DFT results

crystal & symmetry & case & functional & remark & result & lab value \\
\hline
Ga3PAs2 & I-4m2 & (100) surface, 4.0 Å film & PBEsol+D3 & - & ionization potential (IP) 5.26 eV & - \\
γ-P3N5 & Imm2 & - & LAK & doubtful: it includes the strain energy of another functional's geometry & formation energy -0.37 eV atom⁻¹ & P3N5 (phase not stated): formation enthalpy -71.4 kcal/mol (relative to white phosphorus) \\
SnSi7Ge8 & P1 & neutral vacant silicon site (Va_Si) (site 5 of 7), 32-atom cell & PBE & - & mean outward relaxation of the nearest neighbours around the defect -0.209 Å; maximum displacement of a host atom from its unrelaxed position 0.272 Å & - \\
NiSi(0 0 1) surface & Pmmn & 14.0 Å film & rVV10 & - & workfunction 4.62 eV & NiSi (Pnma): work function 4.82 eV \\
NiRu & P4/mmm & (110) surface, 5.4 Å film & r²SCAN+rVV10 & - & workfunction 4.87 eV & - \\
Cu2Ti & - & (001) thin film, about 9 Å thick (on the ordered crystal's own axes) & PBEsol & - & lattice parameter a 4.511 Å; cell length b 7.869 Å; mean nearest-neighbor separation 2.539 Å; z_max − z_min of the atomic positions 6.606 Å & - \\
cubic Laves phase Al2Ce & - & neutral cerium-on-aluminum antisite (Ce_Al), 24-atom cell & PBEsol & - & net magnetic moment of the simulation cell (spin only) 5.274 Bohr magnetons; max. atomic spin moment ms 0.498 Bohr magnetons & - \\
NbTa5N6 & Pm & antimony-on-tantalum substitution (Sb_Ta) (site 1 of 5), 1 in 10 & r²SCAN & - & D(E) averaged from about 0.4 eV below to about 0.4 eV above EF 0.145 states/eV per atom & - \\